crystal	symmetry	functional	remark	result
Cd₃HgZn₂Te₆	Cm	PBEsol	without LO-TO splitting	top zone-centre optical mode 178 1/cm
NiAg₂Sn₂	P6̄m2	PBEsol	-	lowest optical-branch frequency at the BZ center (negative for an imaginary mode) 72.78 1/cm